Calculated properties

La2Zr2O7 (Fd-3m), (331)-oriented surface
functional: r2SCAN
E_surf: 1.24 J m-2

MgB12H9 (C2/m), (001)-oriented surface
functional: r2SCAN
E_surf: 0.31 J m-2